Simulation summary

crystal; space group; case; experimental value; functional; result
Mg4TeSeS10; No. 2; at a pressure of 3 GPa; -; r²SCAN; "lattice constant a 6.490 Å; lattice constant b 6.670 Å; lattice constant c 8.659 Å; density 3.228 g/cm³; mean distance to the nearest neighbour 2.339 Å; shortest distance from Mg to its first shell of neighbours 2.441 Å"
Cs4Pb4I3Cl9; No. 6; (100)-plane biaxial strain: +2%; -; r²SCAN; "lattice constant a 9.364 Å; lattice constant b 4.640 Å; lattice constant c 17.54 Å; density 4.491 g/cm³; mean distance to the nearest neighbour 3.034 Å; shortest distance from Pb to its first shell of neighbours 2.718 Å"
HfTiSi4; F222; +1.2% biaxial strain in the (001) plane; -; r²SCAN; "lattice constant a 4.971 Å; lattice constant b 8.523 Å; lattice constant c 8.693 Å; density 6.108 g/cm³; mean distance to the nearest neighbour 2.584 Å; shortest distance from Si to its first shell of neighbours 2.564 Å"
HfZrTiRuN4; P2/m; +1.5% biaxial strain in the (001) plane; -; r²SCAN; "lattice constant a 5.281 Å; lattice constant b 3.258 Å; lattice constant c 5.441 Å; density 9.020 g/cm³; mean distance to the nearest neighbour 2.202 Å; shortest distance from Ru to its first shell of neighbours 2.210 Å"
ordered Ta0.5Nb0.5N; No. 44; -; -; PBEsol; "lattice constant a 2.887 Å; lattice constant b 2.888 Å; lattice constant c 10.22 Å; density 11.76 g/cm³; mean distance to the nearest neighbour 2.207 Å; shortest distance from N to its first shell of neighbours 2.201 Å"
Hf2Ni3CuGa2; No. 156; uniaxial [0001] strain of -1.5%; -; r²SCAN; "lattice constant a 4.085 Å; lattice constant c 7.838 Å; density 10.79 g/cm³; mean distance to the nearest neighbour 2.484 Å; shortest distance from Ni to its first shell of neighbours 2.410 Å; longest distance from Ni to its first shell of neighbours 2.728 Å"
C6H5N3OS; No. 4; at a pressure of 6 GPa; -; rVV10; "lattice constant a 7.482 Å; lattice constant b 3.336 Å; lattice constant c 10.99 Å; density 2.042 g/cm³; mean distance to the nearest neighbour 1.226 Å"
Pt3TiTeSe7; No. 156; at a pressure of 1 GPa; -; r²SCAN+rVV10; "lattice constant a 3.729 Å; lattice constant c 21.63 Å; density 8.373 g/cm³; mean distance to the nearest neighbour 2.546 Å; mean distance from the Ti site to its 6 nearest neighbours 2.593 Å"
ordered Sn0.25Si0.75O2; No. 5; (001)-plane biaxial strain: +1.5%; -; PBEsol; "lattice constant a 7.327 Å; lattice constant c 7.235 Å; density 2.845 g/cm³; mean distance to the nearest neighbour 1.651 Å; shortest distance from O to its first shell of neighbours 1.618 Å; longest distance from O to its first shell of neighbours 1.635 Å"
Mn2Co5Pt; No. 99; -; -; PBEsol; "lattice constant a 2.728 Å; lattice constant c 12.51 Å; density 10.70 g/cm³; mean distance to the nearest neighbour 2.443 Å; shortest distance from Mn to its first shell of neighbours 2.424 Å; longest distance from Mn to its first shell of neighbours 3.000 Å"
Pb4SSe2Te; F222; +1.5% biaxial strain in the (110) plane; -; r²SCAN; "lattice constant a 8.958 Å; lattice constant b 8.729 Å; lattice constant c 12.63 Å; density 7.712 g/cm³; mean distance to the nearest neighbour 3.069 Å; shortest distance from S to its first shell of neighbours 3.045 Å"
moganite (silica); No. 15; (010)-plane biaxial strain: +0.8%; unstrained SiO2 (amorphous): density 2.27 g/cm³ (300 K); r²SCAN; "lattice constant a 13.92 Å; lattice constant b 4.861 Å; lattice constant c 8.794 Å; density 2.586 g/cm³; mean distance to the nearest neighbour 1.612 Å; shortest distance from O to its first shell of neighbours 1.612 Å"